Simulation summary

InBi$_3$Se$_3$Te$_3$ (space group R3m) was studied in GFN1-xTB (tight binding), where its elastic constant C44 equals 8.76 GPa and its Poisson's ratio (Hill average) equals 0.354.
Within SevenNet-0 (machine-learned potential), Zn$_2$Cu$_3$Sr (space group P6/mmm) is found to have an elastic constant C44 of 19.80 GPa, a Poisson's ratio (Hill average) of 0.375, a longitudinal speed of sound in a polycrystal of 3.734 km/s, a transverse speed of sound in a polycrystal of 1.670 km/s and an elastic Debye temperature of 216.4 K.
Os$_3$Sc$_3$Ge$_2$Si (space group P$\bar{6}$2m) was studied in MACE-MPA-0 (machine-learned potential), where its elastic constant C44 equals 109.2 GPa, its Poisson's ratio (Hill average) equals 0.284, its longitudinal speed of sound in a polycrystal equals 5.354 km/s, its transverse speed of sound in a polycrystal equals 2.941 km/s and its elastic Debye temperature equals 387.3 K.
RuNbAs (space group F$\bar{4}$3m) was studied in DFT-r2SCAN, where its elastic constant C44 equals 84.28 GPa, its Poisson's ratio (Hill average) equals 0.335, its longitudinal speed of sound in a polycrystal equals 5.893 km/s, its transverse speed of sound in a polycrystal equals 2.936 km/s and its elastic Debye temperature equals 378.2 K.
Within DFT-PBEsol, NiNa$_2$O$_2$ (space group P$\bar{3}$m1) is found to have an elastic constant C44 of 1.79 GPa, a largest spin moment on one atom of 1.011 μB and a Poisson's ratio (Hill average) of 0.386.
B$_2$CTe (space group I$\bar{4}$2d) was studied in DFT (LDA), where its elastic constant C44 equals 182.8 GPa, its Poisson's ratio (Hill average) equals 0.174, its longitudinal speed of sound in a polycrystal equals 7.970 km/s, its transverse speed of sound in a polycrystal equals 5.006 km/s and its elastic Debye temperature equals 737.4 K.
Within PET-OMAD-S (machine-learned potential), Rh$_2$NbW$_5$ (space group P$\bar{4}$m2) is found to have an elastic constant C44 of 64.90 GPa, a Poisson's ratio (Hill average) of 0.340, a longitudinal speed of sound in a polycrystal of 4.990 km/s, a transverse speed of sound in a polycrystal of 2.458 km/s and an elastic Debye temperature of 329.9 K.
Within DFT-r2SCAN, Rb2AuBr (space group Fm-3m) is found to have an elastic constant C44 of 8.33 GPa, a Poisson's ratio (Hill average) of 0.248, a longitudinal speed of sound in a polycrystal of 2.349 km/s, a transverse speed of sound in a polycrystal of 1.359 km/s and an elastic Debye temperature of 136.9 K.
Hg$_2$Cd$_2$Se$_3$Te (space group P3m1) was studied in SevenNet-l3i5 (machine-learned potential), where its elastic constant C44 equals 10.69 GPa, its Poisson's ratio (Hill average) equals 0.366, its longitudinal speed of sound in a polycrystal equals 2.924 km/s, its transverse speed of sound in a polycrystal equals 1.343 km/s and its elastic Debye temperature equals 141.9 K.
AlHfSi (space group P$\bar{6}$2m) was studied in PET-OMAD-S (machine-learned potential), where its elastic constant C44 equals 68.29 GPa, its Poisson's ratio (Hill average) equals 0.289, its longitudinal speed of sound in a polycrystal equals 5.122 km/s, its transverse speed of sound in a polycrystal equals 2.790 km/s and its elastic Debye temperature equals 366.4 K.
Al$_2$ZnPdSr (space group I4mm) was studied in PET-OMat-S (machine-learned potential), where its elastic constant C44 equals 35.46 GPa, its Poisson's ratio (Hill average) equals 0.315, its longitudinal speed of sound in a polycrystal equals 4.276 km/s, its transverse speed of sound in a polycrystal equals 2.224 km/s and its elastic Debye temperature equals 269.5 K.
Pd$_2$AuLa (space group R3m) was studied in SevenNet-0 (machine-learned potential), where its elastic constant C44 equals 13.56 GPa, its Poisson's ratio (Hill average) equals 0.407, its longitudinal speed of sound in a polycrystal equals 3.123 km/s, its transverse speed of sound in a polycrystal equals 1.238 km/s and its elastic Debye temperature equals 149.6 K.
Within PET-OMat-S (machine-learned potential), SrC$_6$ (space group R$\bar{3}$m) is found to have an elastic constant C44 of 58.48 GPa and a Poisson's ratio (Hill average) of 0.194.
InZnAsSe (space group R3m) was studied in DFT-PBEsol, where its elastic constant C44 equals 22.66 GPa, its Poisson's ratio (Hill average) equals 0.306, its longitudinal speed of sound in a polycrystal equals 4.120 km/s, its transverse speed of sound in a polycrystal equals 2.177 km/s and its elastic Debye temperature equals 246.3 K.
Within MACE-MPA-0 (machine-learned potential), Cu$_2$AgNi (space group I$\bar{4}$m2) is found to have an elastic constant C44 of 66.86 GPa, a Poisson's ratio (Hill average) of 0.351, a longitudinal speed of sound in a polycrystal of 4.532 km/s, a transverse speed of sound in a polycrystal of 2.172 km/s and an elastic Debye temperature of 307.5 K.
Al$_3$AgY$_3$Si$_2$ (space group P$\bar{6}$2m) was studied in DFT-HSE06, where its elastic constant C44 equals 81.74 GPa, its Poisson's ratio (Hill average) equals 0.230, its longitudinal speed of sound in a polycrystal equals 5.949 km/s, its transverse speed of sound in a polycrystal equals 3.523 km/s and its elastic Debye temperature equals 429.0 K.
Within MACE-MPA-0 (machine-learned potential), CoRuLaAs$_2$ (space group I$\bar{4}$m2) is found to have an elastic constant C44 of 31.28 GPa, a Poisson's ratio (Hill average) of 0.332, a longitudinal speed of sound in a polycrystal of 4.141 km/s, a transverse speed of sound in a polycrystal of 2.076 km/s and an elastic Debye temperature of 261.6 K.
PdRuSi (space group F$\bar{4}$3m) was studied in DFT (LDA), where its elastic constant C44 equals 44.82 GPa, its Poisson's ratio (Hill average) equals 0.358, its longitudinal speed of sound in a polycrystal equals 5.942 km/s, its transverse speed of sound in a polycrystal equals 2.791 km/s and its elastic Debye temperature equals 384.5 K.
Within PET-OMat-S (machine-learned potential), Ag$_2$Hf (space group P6/mmm) is found to have an elastic constant C44 of 23.36 GPa, a Poisson's ratio (Hill average) of 0.332, a longitudinal speed of sound in a polycrystal of 3.650 km/s, a transverse speed of sound in a polycrystal of 1.829 km/s and an elastic Debye temperature of 229.9 K.
Within MACE-MPA-0 (machine-learned potential), In5GaSb5As (space group P3m1) is found to have an elastic constant C44 of 15.99 GPa, a Poisson's ratio (Hill average) of 0.312, a Vickers hardness (empirical estimate) of 2.800 GPa, a longitudinal speed of sound in a polycrystal of 3.545 km/s, a transverse speed of sound in a polycrystal of 1.852 km/s and an elastic Debye temperature of 190.4 K.
Within PET-OMat-S (machine-learned potential), Hf2WAu (space group P4/mmm) is found to have an elastic constant C44 of 63.59 GPa, a Poisson's ratio (Hill average) of 0.348, a longitudinal speed of sound in a polycrystal of 3.704 km/s, a transverse speed of sound in a polycrystal of 1.790 km/s and an elastic Debye temperature of 224.2 K.
Zn$_3$Hg$_2$S$_2$Te$_3$ (space group R3m) was studied in PET-MAD-S 1.6 (machine-learned potential), where its elastic constant C44 equals 17.56 GPa, its Poisson's ratio (Hill average) equals 0.326, its longitudinal speed of sound in a polycrystal equals 3.439 km/s, its transverse speed of sound in a polycrystal equals 1.749 km/s and its elastic Debye temperature equals 193.6 K.
InHf$_2$N (space group P6$_3$/mmc) was studied in MACE-MPA-0 (machine-learned potential), where its elastic constant C44 equals 85.53 GPa, its Poisson's ratio (Hill average) equals 0.281, its longitudinal speed of sound in a polycrystal equals 4.646 km/s, its transverse speed of sound in a polycrystal equals 2.563 km/s and its elastic Debye temperature equals 332.0 K.
Al$_4$Co$_3$Pt (space group P4/mmm) was studied in PET-OMat-S (machine-learned potential), where its elastic constant C44 equals 110.0 GPa, its Poisson's ratio (Hill average) equals 0.286, its longitudinal speed of sound in a polycrystal equals 6.061 km/s, its transverse speed of sound in a polycrystal equals 3.316 km/s and its elastic Debye temperature equals 475.8 K.
In$_5$N$_2$As$_2$Sb (space group R3m) was studied in PET-OMAD-S (machine-learned potential), where its elastic constant C44 equals 18.53 GPa, its Poisson's ratio (Hill average) equals 0.350, its Vickers hardness (empirical estimate) equals 3.217 GPa, its longitudinal speed of sound in a polycrystal equals 3.886 km/s, its transverse speed of sound in a polycrystal equals 1.867 km/s and its elastic Debye temperature equals 217.4 K.
Within PET-OMAD-S (machine-learned potential), LaPt2Au (space group P4/mmm) is found to have an elastic constant C44 of 31.18 GPa, a Poisson's ratio (Hill average) of 0.410, a longitudinal speed of sound in a polycrystal of 3.330 km/s, a transverse speed of sound in a polycrystal of 1.303 km/s and an elastic Debye temperature of 164.0 K.
Within MACE-MPA-0 (machine-learned potential), ZnCu$_6$Ni (space group P4/mmm) is found to have an elastic constant C44 of 83.44 GPa, a Poisson's ratio (Hill average) of 0.332, a longitudinal speed of sound in a polycrystal of 4.732 km/s, a transverse speed of sound in a polycrystal of 2.373 km/s and an elastic Debye temperature of 345.7 K.
AgCu2Pt (space group P-6m2) was studied in PET-OMAD-S (machine-learned potential), where its elastic constant C44 equals 40.65 GPa, its Poisson's ratio (Hill average) equals 0.347, its longitudinal speed of sound in a polycrystal equals 4.271 km/s, its transverse speed of sound in a polycrystal equals 2.067 km/s and its elastic Debye temperature equals 288.5 K.
Within PET-OMat-S (machine-learned potential), CdK$_2$O$_2$ (space group I4/mmm) is found to have an elastic constant C44 of 10.51 GPa, a Poisson's ratio (Hill average) of 0.274, a longitudinal speed of sound in a polycrystal of 3.728 km/s, a transverse speed of sound in a polycrystal of 2.080 km/s and an elastic Debye temperature of 244.2 K.
Within DFT-PBEsol, NbMn4Cd (space group F-43m) is found to have an elastic constant C44 of 40.84 GPa, a largest spin moment on one atom of 0.658 μB, a Poisson's ratio (Hill average) of 0.391, a longitudinal speed of sound in a polycrystal of 5.615 km/s, a transverse speed of sound in a polycrystal of 2.372 km/s and an elastic Debye temperature of 340.8 K.
Within PET-OMAD-S (machine-learned potential), NbWGe2Si2 (space group P4mm) is found to have an elastic constant C44 of 138.7 GPa, a Poisson's ratio (Hill average) of 0.206, a longitudinal speed of sound in a polycrystal of 6.136 km/s, a transverse speed of sound in a polycrystal of 3.734 km/s and an elastic Debye temperature of 501.9 K.
W2MoAl (space group P42/mmc) was studied in EAM (force field), where its elastic constant C44 equals 94.33 GPa, its Poisson's ratio (Hill average) equals 0.313, its longitudinal speed of sound in a polycrystal equals 5.903 km/s, its transverse speed of sound in a polycrystal equals 3.081 km/s and its elastic Debye temperature equals 401.7 K.